Simulation summary

1. MnRuAs (#189), under biaxial strain of -3% in the (0001) plane: DFT-LDA density of states N(E) averaged over approximately E_F ± 0.2 eV 0.771 states/eV per atom, spin polarization P close to the Fermi level 3.32 %, max. atomic spin moment m_s 3.305 μB
2. TaNbN (#156), at the lattice parameters of TaNbC: DFT-LDA density of states N(E) averaged over approximately E_F ± 0.2 eV 0.407 states/eV per atom, ⟨v_F⟩ 6.128 10⁵ m/s
3. WBiBr (#187): r²SCAN+rVV10 density of states N(E) averaged over approximately E_F ± 0.2 eV 0.662 states/eV per atom
4. Zn₃Ge₂ (#127): DFT (PBE) (remark: doubtful) density of states N(E) averaged over approximately E_F ± 0.2 eV 0.364 states/eV per atom